DFT results

[r2SCAN on r2SCAN+rVV10 geometries] porous low-k organosilicate glass (SiCOH) with two methyl groups per three Si atoms (simulated as Si27C18O45H54), one CO molecule, at one cell's lowest site, centred 3.28 Å from the nearest atom of the undisturbed glass, closest contact C to H 3.03 Å (remark: not checked against measurements; the glass is a bond-switching model): gas insertion energy E_ins (w.r.t. the free gas, negative for binding) = -0.10 eV
[PBEsol on r2SCAN geometries] AlN2Ti (I41/amd), Ru replacing N, an ordered alloy (remark: not checked against measurements): solution energy of Ru relative to bulk Ru and N2 = 9.13 eV
[PBEsol on rescaled r2SCAN geometries] NTi (Fm-3m), H interstitial, most stable site, H taken from H2 gas (remark: not checked against measurements): energy of solution ΔE_sol (ZPE not included) = 2.23 eV, solution energy including r2SCAN zero-point energy = 2.35 eV
[DD-PBE0 on r2SCAN geometries] extra In atom in borosilicate glass with four B to 15 Si, charge +2, Fermi level at mid-gap, mean over cells' lowest sites (remark: not checked against measurements; the glass is a bond-switching model): dissolution energy with respect to a free In atom = 0.63 eV